DFT results

## pristine Ru(0001), tetrakis(dimethylamido)hafnium adsorbed on a full inhibitor layer of 1-octanethiol (bound by OctSH → C8H17S* + ½ H2; 5.7 per nm²), less one molecule per cell,, lateral cell area: 1.57 nm²
transition-state theory on optB88-vdW//r2SCAN+rVV10 results
remark: not checked against measurements; the reference layer relaxed to a lower form; with estimated vibrations
log10 of the rate constant of molecular desorption in s⁻¹ (150 °C): 10.4
log10 of the rate constant of molecular desorption in s⁻¹ (250 °C): 12.1

## clean (100) surface of TiN, reaction C6H18NSi2* → CH3* + C5H15NSi2* at a full inhibitor layer of hexamethyldisilazane (bound by SiMe3(NHSiMe3) → Si2C6H18N* + ½ H2; 1.7 per nm²), lateral cell area: 1.78 nm²
transition-state theory on rev-vdW-DF2//r2SCAN+rVV10 results
remark: r2SCAN+rVV10 missed its lab check on layers' densities and losses; an unconfirmed saddle; faster ways of decomposing weren't searched; the product can fall back, so it assumes a further step that takes 1 s; the products may lie far above their lowest places; the saddle may be that of another motion; with estimated vibrations
log10 of the net rate per site in s⁻¹, ignoring competing reactions (150 °C): -10.7
log10 of the net rate per site in s⁻¹, ignoring competing reactions (250 °C): -8.7
log10 of the net rate per site in s⁻¹, ignoring competing reactions (350 °C): -7.3
log10 of the net rate per site in s⁻¹, ignoring competing reactions (450 °C): -6.3

## amorphous HfO2 with 6.7 OH per nm², reaction O-H* + Hf(NEtMe)4 → O-Hf(NEtMe)3* + HNEtMe (Hf(NEtMe)4 = tetrakis(ethylmethylamido)hafnium) at a full inhibitor layer of ethanol (bound by EtOH + OH* → C2H5O* + H2O; 5.9 per nm²), 1.19 nm² cell
r2SCAN+rVV10 results
remark: not checked against measurements; a lower path may exist; crowded by its periodic images; from a constrained structure, not a true saddle; one patch of a glass that a learned potential made
activation barrier (from the adsorbed state): 5.21 eV

## pristine Cu(111), reaction [C3H7O]* + Ru(EtCp)2 → EtCp* + [C3H7O]Ru(EtCp) (Ru(EtCp)2 = bis(ethylcyclopentadienyl)ruthenium) at a full inhibitor layer of isopropanol (bound by iPrOH → C3H7O* + ½ H2; 3.4 per nm²), less one molecule per cell,, lateral cell area: 1.48 nm²
rev-vdW-DF2//r2SCAN+rVV10 results
remark: not checked against measurements; a lower path may exist; an inhibitor lifts off the surface, over an unknown barrier; from a constrained structure, not a true saddle; the true top may be higher
transition-state energy (relative to the separated reactants): 2.41 eV
activation barrier (from the adsorbed state): 3.24 eV

## disordered RuO2 layer on Ru(0001), with 3.8 OH per nm² (a model of ruthenium's native oxide), reaction O-H* + Ru(tmm)(CO)3 → O-Ru(CO)3(tmm·H)* (Ru(tmm)(CO)3 = tricarbonyl(trimethylenemethane)ruthenium) at a full inhibitor layer of pyridine (bound by pyridine → pyridine*; 1.9 per nm²), 1.57 nm² cell, gas at 10 Pa
transition-state theory on optB88-vdW//r2SCAN+rVV10 results
remark: not checked against measurements; its electronic state is in doubt; one patch of a glass that a learned potential made; the reference layer relaxed to a lower form; with estimated vibrations
log10 of the rate constant of the reaction from the adsorbed state in s⁻¹ (250 °C): -1.6

## amorphous Si3N4 film surface with NH2 and NH site densities of 4.3 and 4.3 nm⁻², respectively, reaction N-H* + HfCp(NMe2)3 → N-Hf(C5H5)(NMe2)2* + HNMe2 (HfCp(NMe2)3 = (cyclopentadienyl)tris(dimethylamido)hafnium) at a full inhibitor layer of octylphosphonic acid (bound by OctPO3H2 + NH2* → PC8H18O3* + NH3; 4.3 per nm²), 1.16 nm² supercell, gas pressure 10 Pa
transition-state theory on r2SCAN+rVV10 results
remark: not checked against measurements; from a constrained structure, not a true saddle; its edge-sharing tetrahedra may be unusually reactive; one patch of a glass that a learned potential made; other bonds change too; the slab has a lower form; with estimated vibrations
log10 of the prefactor of the reaction from the adsorbed state in s⁻¹ (250 °C): 11.0
log10 of the rate constant of the reaction from the adsorbed state in s⁻¹ (250 °C): -126.1

## (110)-oriented W with a (2×1) superstructure of O in threefold hollows (one O per two surface W atoms), reaction Ru(EtCp)2 → Ru(EtCp)* + EtCp* (Ru(EtCp)2 = bis(ethylcyclopentadienyl)ruthenium), lateral cell area: 1.13 nm²
r2SCAN+rVV10 results
remark: not checked against measurements
reaction energy (from the separated reactants to the adsorbed products, with the surface annealed): -1.91 eV

## a-SiO2 slab with 4.1 surface OH per nm², reaction CCTBA → Co2(CO)5(C6H10)* + CO (CCTBA = dicobalt hexacarbonyl tert-butylacetylene) at a full inhibitor layer of (dimethylamino)trimethylsilane (bound by SiMe3(NMe2) + H* → SiC3H9* + C2H7N; 2.8 per nm²), less one molecule per cell,, 1.45 nm² supercell, gas pressure 10 Pa
transition-state theory on HSE06-D3(BJ)//r2SCAN+rVV10 results
remark: not checked against measurements; from a constrained structure, not a true saddle; its electronic state is in doubt; one patch of a glass that a learned potential made; the slab has a lower form; with estimated vibrations
Arrhenius activation energy of the reaction from the adsorbed state (250 °C): 1.49 eV
log10 of the rate constant of the reaction from the adsorbed state in s⁻¹ (250 °C): 0.2
log10 of the reverse rate constant in s⁻¹ (250 °C): 11.2
log10 of the reaction probability per collision (250 °C): -10.7